Simulation summary

compound, symmetry, theory, result
CsYHgSe3, Cmcm, r2SCAN, ion-clamped dielectric constant (r²SCAN) 5.62
Ba6Nb2O11, "Cm, #8", r2SCAN, atomic volume 18.0 Å³/atom